crystal  symmetry  lab value  theory  energy of formation [eV per atom]
VO (vanadium monoxide)  I-4m2  VO (face-centred cubic, Fm-3m): formation enthalpy -431.8 kJ/mol (298 K)  DFT (LDA)  -1.9